Simulation summary

AsCo (Pnma, orthorhombic) was studied in LDA, where its electronic density of states near the Fermi level (within about 0.2 eV) equals 0.789 states/eV per atom and its highest spin moment of any atom equals 0.000 Bohr magnetons.